DFT results

ordered Zr$_{0.5}$Ti$_{0.5}$Se$_{1.25}$Te$_{0.75}$ [P1] by rVV10 => a 6.558 Å, b lattice parameter 7.438 Å, c-axis length 7.440 Å
gallium(III) selenide (Ga$_{2}$Se$_{3}$) [I4$_{1}$md], Bi on the Se site (3-fold site), substitution level 1/24 by DFT-r2SCAN => a 7.135 Å, c-axis length 11.26 Å, doped-site bond distance d$_{avg}$, averaged over the 3 nearest neighbours 2.715 Å, volume change per atom 1.744 %
kesterite-type CZTSe, Cr on the Sn site, 20% Cr-doped by DFT-r2SCAN => a 5.669 Å, c-axis length 11.33 Å, doped-site bond distance d$_{avg}$, averaged over the 4 nearest neighbours 2.410 Å, volume change per atom -1.505 %
B$_{4}$P$_{3}$Sb [Amm2] by DFT-r2SCAN => a 3.332 Å, b lattice parameter 6.684 Å, c-axis length 9.472 Å
ordered W$_{0.4}$Mo$_{0.6}$N [P-6m2], P on the N site (site 1 of 3), 6.67% P-doped by DFT-r2SCAN => a 2.894 Å, c-axis length 14.54 Å, doped-site bond distance d$_{avg}$, averaged over the 6 nearest neighbours 2.385 Å, volume change per atom 3.485 %
TiTaMo$_{2}$ [P4/mmm], Hf on the Ta site, substitution level 1/8 by DFT-r2SCAN => a 4.520 Å, c-axis length 3.189 Å, doped-site bond distance d$_{avg}$, averaged over the 8 nearest neighbours 2.806 Å, volume change per atom 0.584 %
La$_{3}$Pt$_{4}$ [R-3], Lu on the La site, substitution level 1/12 by DFT-r2SCAN => a 13.84 Å, c-axis length 5.817 Å, doped-site bond distance d$_{avg}$, averaged over the 10 nearest neighbours 3.078 Å, volume change per atom -1.448 %
ordered Hf$_{0.5}$Ti$_{1.5}$BiP [P3m1] by DFT-r2SCAN => a 3.717 Å, c-axis length 12.98 Å, calculated density 8.573 g/cc, avg. NN distance r$_{NN}$ 2.582 Å, closest atom–atom distance 2.456 Å
Bi$_{2}$S$_{2}$Te [Cm] by HSE06+D3 => a 7.131 Å, b lattice parameter 4.116 Å, c-axis length 10.10 Å, calculated density 7.032 g/cc, avg. NN distance r$_{NN}$ 2.884 Å, average distance from S to its 3 nearest neighbors 2.853 Å
Cu8GaAl2 [P-1] by DFT-r2SCAN => a 3.721 Å, b lattice parameter 5.849 Å, c-axis length 6.725 Å
AgCu$_{4}$ [C2/m] by DFT-r2SCAN => a 8.273 Å, b lattice parameter 3.676 Å, c-axis length 5.852 Å, calculated density 9.506 g/cc, avg. NN distance r$_{NN}$ 2.542 Å, lattice parameter β (conventional cell) 134.7 deg
hexagonal tungsten disilicide, Cu on the Si site, substitution level 1/18 by DFT-r2SCAN => a 4.623 Å, c-axis length 6.504 Å, doped-site bond distance d$_{avg}$, averaged over the 10 nearest neighbours 2.599 Å, volume change per atom 0.220 %